Calculated properties

With r2SCAN, we obtain for a vacancy of As in zinc-blende AlAs in F-43m (net spin 0 μB at charge +3 and 1 μB at charge +2) (remark: one charge is never the lowest (negative U); this method missed its lab check) a (3+/2+) CTL above the VBM of 0.13 eV and a (3+/2+) CTL below the CBM of 1.67 eV.

Calculations on an In atom (bonded to 5 O; 3.97 Å from the defect) at an O vacancy holding one H (charge -1; as H on metal; the missing O was bonded to 1 In, 1 Ga and 2 Zn; nearest metals In at 2.0 Å, Zn at 2.0 Å, Zn at 2.1 Å, Ga at 2.2 Å and Zn at 3.4 Å) in amorphous oxide with a metal composition of In:Ga:Zn = 1:1:2 with LAK on r2SCAN geometries (remark: such values missed their lab check, which had only other elements; a learned potential made the glass; metals trap two of the electrons, and in HSE06 such forms are almost never as stable as charge +1; the sign means little, as η is near 1) yield a quadrupole coupling constant C_Q of ¹¹⁵In of -158 MHz.

Calculations on the surface reaction CH3CH2CH2CH3_ads → CH3CH2CH2CH2_ads + H_ads on single-crystal Ir(100) with harmonic transition-state theory on optB88-vdW//rev-vdW-DF2 (remark: the same calculation in rev-vdW-DF2 missed its lab check on barriers) yield a log₁₀ of the forward rate constant k_f (s⁻¹) at 200 °C of 8.0, a log₁₀ of the forward rate constant k_f (s⁻¹) at 300 °C of 8.8, a log₁₀ of the forward rate constant k_f (s⁻¹) at 400 °C of 9.3, a log10 of the reverse rate constant in s⁻¹ at 300 °C, per site at unit coverages of 6.2 and a log10 of the reactive sticking probability at 300 °C of -1.3.

With LAK ΔSCF on r2SCAN geometries, we obtain for a Zn atom (neighbours O at 1.98, 2.00 and 2.03 Å; H at 1.59 Å; nearest metal Zn at 2.92 Å; 1.59 Å from the defect) at an O vacancy holding one H (charge -1; as H on metal; the missing O was bonded to 1 In and 3 Zn; nearest metals In at 1.7 Å, Zn at 1.9 Å, Zn at 2.0 Å, Zn at 2.2 Å and Zn at 3.1 Å) in amorphous In-Zn-O with In:Zn = 1:3 (remark: not checked against measurements; a learned potential made the glass; it may ionize in a larger cell; metals trap two of the electrons, and in HSE06 such forms are almost never as stable as charge +1; without the cell's charged background, about 0.2 eV higher per unit of positive charge) a Zn 2p core-level binding energy shift relative to the Zn average in the defect-free film of 0.16 eV.

With RPBE//rev-vdW-DF2, we obtain for the reaction of adsorbed MoCl5 with adsorbed Zn to give adsorbed MoCl4 and adsorbed ZnCl on Mo(110) pre-covered with 14.3 Zn atoms per nm² (1.12 nm² cell) (remark: close to its periodic image, so may depend on the cell's size; the path may rise further; only an estimate, as no saddle converged) a transition-state energy relative to the separately adsorbed reactants of 0.43 eV.

Calculations on an ordered monolayer of the sulfonic acid C4H10O3S (R-SO3H → RSO3* + ½ H2, R = butyl) on bare RuAl(110) (3.19 molecules per nm², 2 per cell) with rev-vdW-DF2 (remark: this kind of calculation missed its lab check; r2SCAN+rVV10's magnetism here may be an artefact; such changes were mostly too negative) yield a ΔΦ of -2.04 eV.

Calculations on cubic tungsten in Pm-3n, No. 223 (A15 structure, in tension along [110], other stresses relaxed) with RPBE yield a true stress at 1% tensile strain of 2.93 GPa, a true stress at 2.5% tensile strain of 7.08 GPa, a true stress at 5% tensile strain of 13.4 GPa, a true stress at 7.5% tensile strain of 18.8 GPa, a true stress at 10% tensile strain of 23.6 GPa and a true stress at 12.5% tensile strain of 27.5 GPa.

With HSE06-D3(BJ)//r2SCAN+rVV10, we obtain for the reaction SiH3(NiPr2) → SiH3* + NiPr2* (dissociative adsorption) on adsorbate-free anatase TiO2(101) (1.16 nm² cell) a calculated thin-slab band gap including surface states before the reaction of 4.04 eV, an energy of the slab's highest occupied state with respect to vacuum prior to reaction of -8.58 eV, a lowest unoccupied orbital energy of the unreacted slab on the vacuum scale of -4.55 eV, a calculated E_gap (thin slab, incl. surface states, TS) of 2.25 eV and a calculated E_gap (thin slab, incl. surface states, products adsorbed) of 2.34 eV.

With ωB97X-D3(BJ), we obtain for gaseous Zr(OMe)4(NHMe2)⁺ (doublet, in loosely held pieces, cation of: (dimethylamine)tetramethoxozirconium) (remark: DFT may falsely share the charge between the ion's pieces) a minimum internuclear distance r_min(Zr–O) of 1.904 Å and a Zr–N interatomic distance of 3.654 Å.

Calculations on a vacancy–fluorine defect pair (v_Si–F_i) in 4H-silicon carbide (on the quasi-cubic site of Si, net spin 2 μB at charge -1 and 1 μB at charge -2) with r2SCAN (remark: the spin is unsure; the carrier changes its orbital on the way; from an extrapolated curve; such barriers missed their lab check, and real ones can be far lower) yield a classical e⁻ capture barrier (CCD curve crossing, q_initial = -1) of 0.01 eV.

Calculations on hafnium replacing yttrium (HfY) in cubic yttrium oxide in Ia-3, No. 206 (charge 0, spin 1/2, on the Y site with 6 O at a mean 2.28 Å, about C1 symmetry, nucleus: Y with 6 O at 2.24 to 2.38 Å, 3.82 Å from the atom with the most spin) with DD-PBE0 on HSE06 geometries (remark: hardly checked against measurements for such a metal; the orbital term is left out, and may be large; the isotropic part lacks core polarization) yield an A_iso(⁸⁹Y) of -31.3 MHz and an axial component b of the ⁸⁹Y hyperfine tensor (where A∥ = a + 2b) of -3.36 MHz.

With r2SCAN+rVV10, we obtain for the reaction As4(g) → As4* (adsorption of a growth species) on clean (110) surface of GaP (1.25 nm² cell) (remark: its k-points omit Γ, so the gap may be too wide) a calculated E_gap of the thin slab (with surface states) before adsorption of 1.88 eV and a calculated HOMO–LUMO gap of the slab with the molecule adsorbed of 1.89 eV.

With HISS, we obtain for a V_As–2F complex near the Al2O3/As-terminated GaAs(001) interface (0.7 Å into the GaAs from interface 1, the upper As-terminated (001) face of GaAs against Al2O3) (remark: one site in one model; a metastable level in HSE06; includes a wider rearrangement of the stack; the defect moves or rebonds away from this site; the same calculation in HSE06 missed its lab check) a (+1/0) charge transition level above the VBM of GaAs of 1.32 eV.

Calculations on Si–Si bond cleavage by aqueous NH2O⁻ at the (100)-like Si(OH)F-Si edge site of the H-terminated Si10 cage cluster (3 further explicit waters, etchant at 1 mol/L, associative path) with LC-ωPBE-D3(BJ)/SMD//B3LYP-D4 (remark: this method missed its lab check) yield a Gibbs free energy of association of the separated reactants into the reactant complex at 25 °C of -28.2 kJ mol⁻¹, a free energy of TS1 (Si–O formation with H transfer) relative to the isolated reactants at 25 °C of -8.8 kJ mol⁻¹, a ΔG for forming the first intermediate, an adduct, from the separate reactants at 25 °C of -37.4 kJ mol⁻¹, a G(TS2) − G(separated reactants) for the Si–Si bond-breaking step at 25 °C of -3.8 kJ mol⁻¹, a second-intermediate free energy referenced to the free reactants (bond broken, entering group bonded to the centre, 25 °C) of -10.0 kJ mol⁻¹ and a free energy of the H-transfer transition state TS3 relative to the isolated reactants at 25 °C of -10.1 kJ mol⁻¹.

With HSE06, we obtain for a niobium–yttrium defect pair (NbHf–YHf) in monoclinic hafnium oxide (charge +1, spin 1/2, about C1 symmetry, nucleus: Hf with 7 O at 2.03 to 2.29 Å, 2.14 Å from the atom with the most spin) (remark: the isotropic part lacks core polarization) a ¹⁷⁷Hf HFC principal value A_ii (lowest in magnitude) of -16.6 MHz, a ¹⁷⁷Hf principal hyperfine coupling constant (middle by magnitude) of -17.6 MHz and a hafnium-177 hyperfine interaction tensor eigenvalue farthest from zero of -19.5 MHz.

Calculations on the band of the bend of GeH bonded to three Ge (4 modes per cell) beside the reacting site before the step B2H6(g) → BH3* + BH3(g) (at two bonded surface atoms (bare Ge and bare Ge)) on otherwise H-saturated Ge(110) surface (1.4 nm² cell) with r2SCAN+rVV10 (remark: not checked against measurements) yield an I_IR per cell (E ⊥ surface) of 2.1 km/mol.

Calculations on adsorbed SiCl4 on the silicon-terminated (110) surface of Mo3Si already bearing 3.0 CO per square nanometer (1.35 nm² cell) with rev-vdW-DF2 (remark: this method missed its lab check on clean surfaces) yield an adsorption energy E_ads (negative = bound) of -0.48 eV and an adsorption energy relative to that on the clean surface (positive = destabilized) of -0.04 eV.

Calculations on a 2-atom Sb cluster on bare CoSi2(111), ending in a Si-Co-Si trilayer (lowest heaped or upright form) with r2SCAN+rVV10 yield a shortest intracluster Sb–Sb distance of 2.52 Å, a shortest interatomic distance to Co in the surface of 2.44 Å, a total Bader charge of the cluster of 0.13 e, a net spin magnetisation of the cluster by Hirshfeld partitioning of 0.0 μ_B and a cluster–substrate binding energy excluding the relaxation of the detached cluster (positive = bound) of 1.76 eV.

Calculations on the breaking of the Zn-S bond in a cluster model of ZnS, Zn(OH)(H2O)2-SH, on reaction with HBr in the aqueous phase (3 further explicit waters, etchant at 1 mol/L, its parts already together, direct path with no adduct) with PBE0-D3(BJ)/SMD//B3LYP-D4 (remark: this method missed its lab check; the metal has fewer neighbors than in many solids, so may react far more easily than its film; the metal may hold too few waters; ωB97M-V's barriers on metals are below measured ones) yield a maximum Gibbs energy rise from the reactants or any on- or off-path minimum to a later transition state at 25 °C of 69.6 kJ mol⁻¹ and a per-bond log10 TST rate (rate in s⁻¹) for 1 M preassociated etchant at T = 25 °C of 0.6.

Calculations on a missing aluminum atom (VAl) in rhombohedral lanthanum aluminate (net spin 0 μB at charge -1 and 1 μB at charge -2) with HISS (remark: one charge is never the lowest (negative U); one vibration describes it poorly; from an extrapolated curve; such values missed their lab check) yield a Huang–Rhys factor in charge state -1, starting from the geometry of charge state -2 of 32 and a Huang–Rhys factor in charge state -2, starting from the geometry of charge state -1 of 130.

Calculations on the reaction AsH2C(CH3)3(g) + CH3* → AsHC(CH3)3* + CH4(g) (exchange with a surface group; the molecule's H atom bonds to the surface group's C atom, and the rest of the molecule stays on the surface) at a surface Ga atom on otherwise bare GaAs(110) (a neighbouring As bears H, 1.35 nm² cell) with HSE06-D3(BJ)//r2SCAN+rVV10 (remark: not checked against measurements) yield a reactant adsorption energy (negative if bound) of -1.36 eV, a net reaction energy including product desorption, from separated reactants to separated products of -1.07 eV, an energy of the separated products relative to the separated reactants, at the best site found of -1.16 eV, an energy of the adsorbed products relative to the separated reactants, before desorption of -1.33 eV and a desorption energy of the gas-phase product of 0.26 eV.

Calculations on gaseous SiMe3(Me-amd) (name: (N,N'-dimethylacetamidinato)trimethylsilane) with binary-encounter-Bethe (BEB) theory on G0W0 levels//ωB97X-D3(BJ) (remark: this method missed its lab check) yield a peak total electron-impact ionisation cross-section of 29.4 Å².

With harmonic transition-state theory on r2SCAN+rVV10//rev-vdW-DF2, we obtain for the reaction Zr(CH3CH(CH2)CH3)Cl3* + H* → ZrCl3* + CH3CH(CH3)CH3* on Al-terminated D023-ZrAl3(110) (remark: the same calculation in rev-vdW-DF2 missed its lab check on barriers) a lg(k_f/s⁻¹) at 200 °C, site-normalised, unit coverages of 4.9, a lg(k_f/s⁻¹) at 300 °C, site-normalised, unit coverages of 6.4, a lg(k_f/s⁻¹) at 400 °C, site-normalised, unit coverages of 7.5 and a log10 of the reverse rate constant in s⁻¹ at 300 °C, per site at unit coverages of 7.9.

With r2SCAN, we obtain for cleavage through a sheet of Re on Rh sites in the (111) plane of Rh in Fm-3m (4.0 Re per nm² or 1 per 4 primitive cells of the plane, neutral cell, cut between atomic planes 2.19 Å apart) (remark: not checked against measurements; r2SCAN probably overstates the clean faces' magnetism) a change in work of separation per Re solute atom vs. the undoped crystal, without surface relaxation of 0.69 eV, a σ_max of the rigid traction–separation curve of 37.7 GPa and a relative change in maximum cleavage stress compared with the pristine crystal of 9.1 %.

Calculations on monoclinic (P21/c) HfO2 with Lu on 6.25% of the cation sites and compensating vacancies on 1.56% of the O sites (clamped to the polar phase's (001) plane at 0% biaxial strain, in its own lowest orientation, one quasi-random Hf30Lu2O63 cell) with HSE06 on r2SCAN+rVV10 geometries (remark: not checked against measurements) yield a highest occupied energy level vs. that of the ferroelectric Pca2_1 film, aligned on the anions of -0.07 eV and a CBM relative to the polar Pca21 film's CBM, anion-aligned of 0.18 eV.

With PBEsol, we obtain for randomly located oxygen interstitial defects (O_i) in cubic trinickel aluminide in Pm-3m, No. 221 (5.8 per 100 lattice sites, begun with parallel moments) a ρ of 7.54 g/cm³ and a (V − V_perfect)/V_perfect at equal number of lattice sites (uncertainty ≥ 0.5 pp) of 4.6 %.

With binary-encounter-Bethe (BEB) theory on G0W0 levels//ωB97X-D3(BJ), we obtain for gaseous Mo(MeCp)(CO)(NO) (name: carbonyl(methylcyclopentadienyl)(nitrosyl)molybdenum) (remark: not checked against measurements) a peak total electron-impact ionisation cross-section of 27.5 Å² and an electron energy at the ionization cross section maximum of 76 eV.

Calculations on the band of the scissor of NH2 bonded to Hf and Si (one mode per cell) at the reacting site before the step N-Hf(NH2)(NMe2)2* + NH3 → N-Hf(NH2)2(NMe2)* + HNMe2 (earlier: Hf(NMe2)4 binds at N-H and loses NMe2 as HNMe2, then NH3 replaces the grafted group's NMe2 with NH2, releasing HNMe2) on β-Si3N4(0001) with 6.0 NH2 and 6.0 NH per nm² (1.5 nm² cell) with PBEsol (remark: not checked against measurements) yield an I_IR per cell (E ⊥ surface) of 4.2 km/mol.

Calculations on an O atom (bonded to 2 In and 1 Ga; 3.29 Å from the defect) at an O vacancy holding one H (charge -1; as H on metal; the missing O was bonded to 3 In; nearest metals In at 1.9 Å, In at 2.0 Å, In at 2.4 Å, In at 3.0 Å and Ga at 3.5 Å) in amorphous In-Ga-Zn oxide (In:Ga:Zn = 3:2:1) with LAK on r2SCAN geometries (remark: such values missed their lab check; a learned potential made the glass; metals trap two of the electrons, and in HSE06 such forms are almost never as stable as charge +1) yield a ¹⁷O QCC (C_Q) of -4.23 MHz.

With PBE0-D3(BJ)/SMD//B3LYP-D4, we obtain for wet H3PO4 etching of the Si–O bond in Si(CH3)2–O of the cyclic organosilicate low-k model Si(CH3)2O(SiH2O)2, aqueous (3 further explicit waters, etchant at 1 mol/L, direct path with no adduct) (remark: this method missed its lab check; the change with temperature is unreliable) a log10(k_Eyring/s⁻¹) per bond at 80 °C with 1 mol/L etchant of -3.4 and a log10(k_Eyring/s⁻¹) per bond at 160 °C with 1 mol/L etchant of -2.3.

Calculations on the reaction Ge-Ge + NH3 → Ge-NH2 + H-Ge of one molecule with one Ge-Ge bond in amorphous phase of GeSe (at one 2.5 Å bond picked for a low transition state, with the attacked Ge bonded to 4 Ge, and the leaving Ge to 3 Se and 1 Ge at angles of 92°, 93° and 148° to the bond, in the product) with r2SCAN+rVV10 (remark: a learned potential made the glass; other bonds change too) yield an internuclear distance r(Ge–Ge), attacked atom to leaving atom of 3.36 Å, a Ge(attacked)–N(molecule) distance of 1.98 Å, an internuclear distance r from the transferred H to the N of the attacking molecule of 2.55 Å and a distance between the leaving Ge and the transferred H of 1.56 Å.

With RPBE, we obtain for a Si dangling bond (backed by three Si) near the interface of HfO2 on Si(001) (0.6 Å into the Si from interface 1, the upper (001) face of Si against HfO2, total charge 0, reaction: Si-H + NH3 → Si-NH2 + H2) (remark: one path at one site in one model; the bonds that change differ from those named; not checked against measurements) a forward activation energy of 0.37 eV, a reverse reaction barrier of 0.50 eV and an energy change of the reaction (products minus reactants) of -0.13 eV.